DFT results

DFT (PBEsol) run on ordered GaP0.25As0.75 [Pm, monoclinic], neutral P vacancy (VP) (site 1 of 2), supercell of 32 atoms finished: mean radial displacement of the defect's first coordination shell (positive outward) = -0.133 Å, displacement d_max of the most displaced host atom = 0.481 Å
r2SCAN meta-GGA run on Ga6PAs2Sb3 [Cm, monoclinic], neutral Sb vacancy (VSb) (site 2 of 3), supercell of 36 atoms finished: mean radial displacement of the defect's first coordination shell (positive outward) = -0.201 Å, displacement d_max of the most displaced host atom = 0.673 Å
r2SCAN meta-GGA run on In2B2PAs3 [Cm, monoclinic], neutral As vacancy (VAs) (next to 2 B), supercell of 32 atoms (remark: doubtful: the result may have an error that comes from the set-up or the analysis) finished: mean radial displacement of the defect's first coordination shell (positive outward) = 0.482 Å
r2SCAN meta-GGA run on Sc5Pd2As [Fmmm], neutral Pd-on-Sc antisite (11-fold site), 32-atom cell finished: mean radial displacement of the defect's first coordination shell (positive outward) = -0.083 Å, displacement d_max of the most displaced host atom = 0.419 Å
r2SCAN meta-GGA run on Ca3SbBr3 [Pm-3m], neutral Sb-on-Br antisite, 28-atom cell finished: mean radial displacement of the defect's first coordination shell (positive outward) = 0.098 Å, displacement d_max of the most displaced host atom = 0.098 Å
r²SCAN+D3(BJ) run on CrTe2I [C2/m, monoclinic], neutral I antisite on the Te site (ITe) (next to 1 Cr and 2 Te), supercell of 24 atoms finished: mean radial displacement of the defect's first coordination shell (positive outward) = 0.129 Å, displacement d_max of the most displaced host atom = 0.438 Å
DFT (PBEsol) run on MnCr2Ti [F-43m, cubic], neutral Mn antisite on the Cr site (MnCr) (next to 4 Cr and 4 Mn), supercell of 32 atoms finished: mean radial displacement of the defect's first coordination shell (positive outward) = -0.006 Å, displacement d_max of the most displaced host atom = 0.015 Å
r2SCAN meta-GGA run on Cr2WV [P4/mmm, tetragonal], neutral vanadium vacancy (Vac_V), supercell of 32 atoms finished: mean radial displacement of the defect's first coordination shell (positive outward) = -0.016 Å, displacement d_max of the most displaced host atom = 0.016 Å
r2SCAN meta-GGA run on SnAg5Mg6 [C2/m, monoclinic], neutral Ag vacancy (VAg) (site 3 of 3), supercell of 24 atoms (remark: doubtful: the result may have an error that comes from the set-up or the analysis) finished: mean radial displacement of the defect's first coordination shell (positive outward) = -0.017 Å
HSE06 hybrid DFT run on ordered Ge0.2Si0.8O2 [F222, orthorhombic], neutral Ge antisite on the Si site (GeSi), supercell of 30 atoms finished: mean radial displacement of the defect's first coordination shell (positive outward) = 0.086 Å, displacement d_max of the most displaced host atom = 0.605 Å
r2SCAN meta-GGA run on SnGe6 [R-3m], neutral Ge-on-Sn antisite, 42-atom cell finished: mean radial displacement of the defect's first coordination shell (positive outward) = -0.135 Å, displacement d_max of the most displaced host atom = 0.150 Å
r²SCAN+D3(BJ) run on ZrHf3S5Se3 [P3m1, trigonal], neutral S vacancy (VS) (site 5 of 5), supercell of 36 atoms finished: mean radial displacement of the defect's first coordination shell (positive outward) = 0.368 Å, displacement d_max of the most displaced host atom = 0.384 Å
r2SCAN meta-GGA run on GaPtCa [P-6m2, hexagonal], neutral Ca vacancy (VCa), supercell of 36 atoms finished: mean radial displacement of the defect's first coordination shell (positive outward) = -0.250 Å, displacement d_max of the most displaced host atom = 0.531 Å
r2SCAN meta-GGA run on Ga2ZnY [P4/mmm, tetragonal], neutral Zn antisite on the Ga site (ZnGa), supercell of 32 atoms finished: mean radial displacement of the defect's first coordination shell (positive outward) = -0.023 Å, displacement d_max of the most displaced host atom = 0.065 Å
r2SCAN meta-GGA run on In6PAs5 [R3], neutral As vacancy (site 3 of 3), 48-atom cell finished: mean radial displacement of the defect's first coordination shell (positive outward) = -0.159 Å, displacement d_max of the most displaced host atom = 0.496 Å
r2SCAN meta-GGA run on Ir4TiSc3 [P4/mmm, tetragonal], neutral Ti vacancy (VTi), supercell of 32 atoms finished: mean radial displacement of the defect's first coordination shell (positive outward) = -0.016 Å, displacement d_max of the most displaced host atom = 0.114 Å
HSE06 hybrid DFT run on ZnSc4MgO8 [R3m, rhombohedral], neutral Sc vacancy (VSc) (6-fold site), supercell of 28 atoms finished: mean radial displacement of the defect's first coordination shell (positive outward) = 0.197 Å, displacement d_max of the most displaced host atom = 0.260 Å
r2SCAN meta-GGA run on Cs4RbKSb2 [P-6m2], neutral Sb vacancy (next to 8 Cs and 3 K), 32-atom cell finished: mean radial displacement of the defect's first coordination shell (positive outward) = 0.177 Å, displacement d_max of the most displaced host atom = 0.274 Å
r2SCAN meta-GGA run on Sn7Y3 [Cmmm, orthorhombic], neutral Sn vacancy (VSn) (site 1 of 4), supercell of 30 atoms finished: mean radial displacement of the defect's first coordination shell (positive outward) = -0.051 Å, displacement d_max of the most displaced host atom = 0.087 Å
r2SCAN meta-GGA run on BaGeP2 [I-42d], neutral Ge-on-P antisite, 32-atom cell finished: mean radial displacement of the defect's first coordination shell (positive outward) = 0.034 Å, displacement d_max of the most displaced host atom = 0.095 Å
r2SCAN meta-GGA run on Zn2MgSe3 [I-4m2, tetragonal], neutral Se vacancy (VSe) (next to 4 Zn), supercell of 30 atoms finished: mean radial displacement of the defect's first coordination shell (positive outward) = -0.120 Å, displacement d_max of the most displaced host atom = 0.773 Å
r2SCAN meta-GGA run on Ir6TaZr [P4/mmm, tetragonal], neutral Ir antisite on the Zr site (IrZr), supercell of 32 atoms finished: mean radial displacement of the defect's first coordination shell (positive outward) = -0.056 Å, displacement d_max of the most displaced host atom = 0.072 Å
r²SCAN+D3(BJ) run on InSb5Te9 [P3m1, trigonal], neutral Sb vacancy (VSb) (site 4 of 5), supercell of 45 atoms finished: mean radial displacement of the defect's first coordination shell (positive outward) = -0.056 Å, displacement d_max of the most displaced host atom = 0.251 Å
r2SCAN meta-GGA run on In7PAsSb5 [P1, triclinic], neutral In vacancy (VIn) (site 2 of 7), supercell of 28 atoms finished: mean radial displacement of the defect's first coordination shell (positive outward) = -0.448 Å, displacement d_max of the most displaced host atom = 0.699 Å